Calculations on Zn₂GaAl₃ (space group Pmmm, No. 47) (at 3 GPa) with revPBE yield a DOS within ~0.2 eV of E_F of 0.381 states/eV per atom.

Calculations on Hf₄TaC₅ (space group R3̄m, No. 166) with SCAN yield a DOS within ~0.2 eV of E_F of 0.189 states/eV per atom.

Calculations on hexagonal close-packed thulium (-1.5% biaxial strain in the (0001) plane) with LDA (remark: doubtful: the result may have an error that comes from the set-up or the analysis) yield a DOS within ~0.2 eV of E_F of 10.21 states/eV per atom, an avg. Fermi velocity v_F of 0.368 10⁵ m/s and a spin polarisation near the Fermi level of -92.09 %.

Calculations on CaPbTi₂O₅S (space group Amm2, No. 38) with PBE yield an atomic volume of 15 Å^3/atom.